Computed values

ordered Sr0.8Ca0.2S (I4/mmm, #139) | DFT-r2SCAN | computed min. direct gap 2.941 eV
CH4 (I-43m) | rVV10 (remark: without LO-TO splitting) | highest phonon wavenumber at q = 0 (without LO–TO splitting) 3066 cm^-1
cadmium vanadium gallium carbide CdV4GaC2 (P-6m2, #187) | PET-OMAD-S (machine-learned potential) | lowest zone-center optical phonon frequency (negative if imaginary) 71.26 cm^-1
stannite Cu2HgSnSe4 (I-42m), +1.5% uniaxial strain along [110] | DFT-r2SCAN | strain-induced change in total energy 1.033 meV per atom | uniaxial stress (+ tensile, − compressive) 0.905 GPa